Simulation summary

| Compound | Symmetry | Case | Theory | Remark | Result | experiment |
|---|---|---|---|---|---|---|
| GeSe | - | Al substituting for Ge in a sheet, under +0.75% of biaxial strain in its plane, 1 in 16 | LDA | - | a 3.745 Å; lattice parameter b 10.16 Å; geometric thickness (center to center of the outermost atoms) 3.164 Å; average nearest-neighbor distance at the 3-coordinate dopant site 2.444 Å; change in the in-plane area per atom 0.000 % | - |
| C15 HfZn2 | Fd-3m | neutral zinc vacancy (VZn), Hf-rich case, periodic cell with 24 atoms | GGA-PBE | - | formation enthalpy 1.37 eV | - |
| ordered Ge0.5Sn0.5O2 | Cmmm | (010) slab, thickness t = 10.0 Å | GGA-PBEsol | - | ionization potential 7.40 eV | - |
| BiSb3Te6 | Pm | atomically thin sheet, 1L | HSEsol | - | E_vac − E_CBM 4.25 eV | - |
| FePtPd2Ni2 | C2 | (100) slab, thickness t = 6.5 Å | GGA-PBEsol | - | WF 5.26 eV | - |
| InBAlAs3 | Imm2 | - | HSE | - | calculated electronic band gap 0.95 eV | - |
| ordered Ge0.5Si4.5C | P1 | - | r2SCAN+SOC | - | electronic DOS in a window of about ±0.4 eV centered on the Fermi energy 0.088 states/eV per atom | - |
| cubic SrTiO3 | Pm-3m | neutral H interstitial, 40-atom cell, from the pure elements | GGA-PBE | - | formation enthalpy 3.35 eV | - |
| CoNiSi | Pnma | (010) surface, 7.3 Å film | GGA-PBE | - | calculated electronic band gap 0.00 eV | - |
| Mo2SSe2Te | P3m1 | - | PBE0 | - | calculated largest gap near EF 1.628 eV; calculated electronic gap between occupied and empty levels 1.628 eV | - |
| ordered Hf0.5Ti0.5Si2 | F222 | - | GGA-PBEsol | - | a 4.890 Å; lattice parameter b 8.376 Å; cell length c 8.683 Å | - |
| MnBi2Te4 | - | atomically thin sheet | GGA-PBE | - | a 4.333 Å; geometric thickness (center to center of the outermost atoms) 10.87 Å | - |
| FeB-type HfSi | Pnma | (001) surface, 7.8 Å film | PW91 | - | WF 4.06 eV | - |
| Al2GaP2As | Imm2 | (010) surface, 17.6 Å film | HSE06@PBE | - | E_vac − E_CBM 4.12 eV | - |
| ordered CdAs0.5P1.5 | C2 | neutral phosphorus on the cadmium site (PCd), pure-element reservoirs, 24-atom supercell | LDA | doubtful: it includes the strain energy of another functional's geometry | formation enthalpy 2.15 eV | - |
| ordered Sn0.25Ge0.25Si0.5O2 | Cmm2 | neutral tin on the silicon site (SnSi) (site 2 of 2), supercell size: 24 atoms | GGA-PBE | - | average displacement of first-nearest-neighbor atoms away from the defect site 0.172 Å; greatest distance moved by any host atom 0.221 Å | - |
| B2 SiCo | - | (110) slab, thickness t = 5.9 Å | r²SCAN | - | magnetization M 0.34 μB per atom | - |
| Zn5S3Se2 | R3m | (11-20) surface, 3.8 Å film | PET-MAD-S 1.6 (machine-learned potential) | - | E_surf 0.39 J m-2 | - |
| MoSi2-type Ti2Pd | I4/mmm | (110) slab, thickness t = 11.0 Å | LDA | doubtful: it includes the strain energy of another functional's geometry | E_surf 2.39 J m-2 | - |
| Cu2MnGeS4 | Pmn21 | - | rSCAN | - | magnetization M 0.62 μB per atom | - |
| wurtzite AlN | P63mc | Ge substituting for Al, 1 in 24 | GGA-PBEsol | - | a 3.123 Å; cell length c 5.011 Å; average nearest-neighbor distance at the 4-coordinate dopant site 2.012 Å; relative change in mean atomic volume 1.174 % | - |
| Pb3Se2Te | P21/m | (010) surface, 6.6 Å film | r²SCAN | - | ionization potential 4.64 eV | - |
| BiTeCl | P63mc | neutral Cl interstitial, under +1.6% of biaxial strain in the (0001) plane (on the ordered crystal's own axes), 24-atom cell | PBE+D3(BJ) | doubtful: the moment doesn't fit the electron count, so bands are partly filled on this k-mesh | cell spin magnetic moment 0.556 Bohr magnetons; largest single-site spin moment (m_max) 0.072 Bohr magnetons | - |
| Ga2Al2NAs3 | Cm | - | MACE-MPA-0 (machine-learned potential) | - | formation energy per atom -0.43 eV/atom | - |
| ordered Zr0.25Ti0.75NCl | Cmm2 | atomically thin sheet, layer count 2 | PET-OMat-S+D3(BJ) (machine-learned potential) | - | cleavage energy Ecl 0.27 J m-2 | - |
| β-InSe | - | neutral indium vacancy (VIn), In-rich case, periodic cell with 32 atoms | MACE-MPA-0+D3(BJ) (machine-learned potential) | - | formation enthalpy 2.18 eV | - |
| ordered K2NaAlAs0.5P1.5 | Cm | - | GGA-PBE | - | formation energy per atom -0.57 eV/atom | - |
| LiGaSSe | Pmn2_1 | - | BLYP | - | directional harmonic mean hole mass ⟨1/mh*⟩⁻¹ 0.834 mₑ | - |
| ordered GaAs0.5Sb0.5 | P3m1 | (11-20) slab, thickness t = 8.4 Å | HSEsol | - | calculated lowest direct band-gap energy E_dir 1.670 eV | bulk GaAs0.5Sb0.5 (alloy, F-43m): band gap 0.81 eV |
| SiTe2 | - | neutral tellurium vacancy (VTe) in a sheet, supercell size: 36 atoms | GGA-PBE | doubtful | electronic DOS in a window of about ±0.4 eV centered on the Fermi energy 0.410 states/eV per atom | - |
| SnGeSb4Se8 | - | sheet | r²SCAN | doubtful | E_vac − E_CBM 5.40 eV | - |
| LaYAl2O6 | R32 | cadmium replacing aluminum (CdAl), site fraction 1/8 | GGA-PBEsol | doubtful: the cell's symmetry or starting geometry may have kept it from a lower structure | largest single-site spin moment (m_max) 0.104 Bohr magnetons | - |